{"formula": "paramontroseite VO2", "case": "lead atom occupying a vanadium lattice site, 1 in 8", "xc": "WC", "D(E) averaged from about 0.4 eV below to about 0.4 eV above E_F [states/eV per atom]": 0.437, "spin polarization near the Fermi level [%]": 77.76, "net μ_spin per cell [μ_B]": 5, "largest on-site spin moment [μ_B]": 1.010}
{"formula": "Ti4AlSiC2", "sg": "P-6m2, hexagonal", "xc": "mBEEF", "D(E) averaged from about 0.4 eV below to about 0.4 eV above E_F [states/eV per atom]": 0.376}